Calculated properties

We ran r²SCAN, for the best-conducting or the mean polarisation on Nd6Zn5 (Immm) (remark: above a zero of ε1 at 1.44 eV that is too damped to count) and found that its lowest plasmon energy for the most conductive or the average polarisation is 12.11 eV.

We ran r²SCAN, for the best-conducting or the mean polarisation on TbCoSi3 (I4mm) (remark: above a zero of ε1 at 0.93 eV that is too damped to count) and found that its lowest plasmon energy for the most conductive or the average polarisation is 17.75 eV.

When Pr3Nd2Te6 (C2/m) is calculated with r²SCAN, for the best-conducting or the mean polarisation, the lowest plasmon energy for the most conductive or the average polarisation is 1.54 eV.

When Ti2AlSi3 (Amm2) is calculated with r²SCAN+rVV10, for the best-conducting or the mean polarisation (remark: above a zero of ε1 at 0.92 eV that is too damped to count), the lowest plasmon energy for the most conductive or the average polarisation is 18.75 eV.

We ran r²SCAN+rVV10, for the best-conducting or the mean polarisation on Bi3AsSe2 (C2/c) and found that its lowest plasmon energy for the most conductive or the average polarisation is 7.17 eV.

When Mg4Zr3 (R-3m) is calculated with r²SCAN, for the best-conducting or the mean polarisation, the lowest plasmon energy for the most conductive or the average polarisation is 13.74 eV.

We ran r²SCAN, for the best-conducting or the mean polarisation on Sc3P2Te (Immm) (remark: above a zero of ε1 at 1.13 eV that is too damped to count) and found that its lowest plasmon energy for the most conductive or the average polarisation is 17.30 eV.

We ran r²SCAN+rVV10, for the best-conducting or the mean polarisation on Sc2CoCuSn2 (P3m1) (remark: above a zero of ε1 at 0.52 eV that is too damped to count) and found that its lowest plasmon energy for the most conductive or the average polarisation is 14.91 eV.

We ran r²SCAN, for the best-conducting or the mean polarisation on Y2ON (R-3m) and found that its lowest plasmon energy for the most conductive or the average polarisation is 2.69 eV.

When CrB-type LaGa is calculated with r²SCAN, for the best-conducting or the mean polarisation (remark: above a zero of ε1 at 0.31 eV that is too damped to count), the lowest plasmon energy for the most conductive or the average polarisation is 12.33 eV.

We ran r²SCAN, for the best-conducting or the mean polarisation on Y2Ge3 (Immm) and found that its lowest plasmon energy for the most conductive or the average polarisation is 15.19 eV.

We ran r²SCAN, for the best-conducting or the mean polarisation on θ-CuAl2 (I4/mcm) and found that its lowest plasmon energy for the most conductive or the average polarisation is 16.30 eV.